First-principles data

Crystal; Symmetry; System; Functional; Result
SrSbP; P4/nmm, no. 129; (001) plane strained biaxially by +1.6%; PBE+D3; "energy relative to the unstrained cell 5.427 meV/atom; mean in-plane stress, positive in tension 1.751 GPa"
AuPbO2; P63/mmc, no. 194; under uniaxial strain of -0.8% in the [0001] direction; PET-MAD-S 1.6 (machine-learned potential); "energy relative to the unstrained cell 0.474 meV/atom; uniaxial stress, positive in tension -0.989 GPa"